DFT results

## cristobalite silica [P41212, tetragonal]
non-SCC DFTB (tight binding) results
structural energy difference relative to the Fd-3m form: -27.00 meV per atom

## rutile SnO2 [P42/mnm]
DFT-LDA results
remark: doubtful: it includes the strain energy of another functional's geometry
structural energy difference relative to the Fd-3m form: -263.5 meV per atom

## HfS2 [Pa-3]
HSEsol results
remark: doubtful: it includes the strain energy of another functional's geometry
structural energy difference relative to the Fd-3m form: 278.2 meV per atom

## In3S4 [P-43m, cubic]
LDA (VWN) results
remark: doubtful: it includes the strain energy of another functional's geometry
structural energy difference relative to the Fd-3m form: 90.85 meV per atom